First-principles data

compound	symmetry	system	theory	remark	result
monoclinic AlMgCa	C2/m, monoclinic	neutral point defect Mg_Al, 36 atoms per supercell	HSE06 hybrid DFT	-	mean density of states in a window of roughly ±0.4 eV centred on EF 0.446 states/eV per atom
tetragonal Mo2WNbSi8	I4/mmm, tetragonal	neutral point defect v_Si (next to 4 Mo, 1 Nb and 5 Si), 24 atoms per supercell	optB88-vdW	-	mean density of states in a window of roughly ±0.4 eV centred on EF 0.393 states/eV per atom
SnTe3	P4/nmm	(101) surface, 8.3 Å film	DFT (PBEsol)	doubtful	mean density of states in a window of roughly ±0.2 eV centred on EF 0.384 states/eV per atom
BaCaCoN2	C2/m	-	HSE06 hybrid DFT	-	largest local spin magnetic moment μ_spin 1.603 Bohr magnetons
monoclinic AlIn3P3Sb	Cm, monoclinic	-	AM05	-	calculated max. energy gap near EF 0.319 eV; calculated HOMO-LUMO energy gap ΔEHL 0.319 eV
rhombohedral Hf6NO	R-3, rhombohedral	neutral point defect v_Hf, 32-atom host supercell, chemical potentials taken from the elemental phases	optB88-vdW	doubtful: it includes the strain energy of another functional's geometry	formation energy E_f 3.39 eV
delafossite LaCuO2	R-3m	Na substituting for Cu, 1 in 8	HSE06 hybrid DFT	-	calculated max. energy gap near EF 3.932 eV; calculated HOMO-LUMO energy gap ΔEHL 3.932 eV
rhombohedral K2H6PbO6	R-3, rhombohedral	point defect Se_O, 1 out of 24	LMBJ	-	calculated HOMO-LUMO energy gap ΔEHL 3.184 eV
Ba3ScHf2O9	P-3m1	Sn substituting for Hf, 1 in 4	vdW-DF-C09	-	mean density of states in a window of roughly ±0.4 eV centred on EF 0.592 states/eV per atom
monoclinic Sc4SbS2	P21/m, monoclinic	point defect B_S, 1 out of 8	DFT (PBEsol)	-	substitution energy 3.23 eV
orthorhombic Rh2IrW	Amm2, orthorhombic	neutral point defect v_Rh (site 3 of 3), 32-atom host supercell, chemical potentials taken from the elemental phases	DFT (PBEsol)	-	formation energy E_f 2.54 eV
monoclinic InTeS	P21/c, monoclinic	(010) surface, 10.4-Å-thick slab	MS-B86bl	-	electron affinity 4.36 eV